DFT results

Formula & System & Functional & Remark & Core-level C 1s binding energy (from the Fermi level, calibrated to one measured line) [eV] \\
\hline
pristine tantalum (110) substrate & C atom (in C4F2; bonded to F and 2 C, and to Ta of the surface) of reacted hexafluorobutadiene (split into 4 × F (on Ta) and C4F2 (on Ta)), 0.81 nm⁻² coverage & RPBE ΔSCF on r2SCAN+rVV10 geometries & its lab check passed, but had no case like this; other products may be lower & 285.93 \\
bare W(110) & C atom (in C4H10O2P; bonded to 3 H and C) of reacted BuPO3H2 (split into C4H10O2P (on W) and OH (on W)), coverage 0.67 per nm² & PBEsol ΔSCF on r2SCAN+rVV10 geometries & its lab check passed, but had no case like this; other products may be lower & 284.57 \\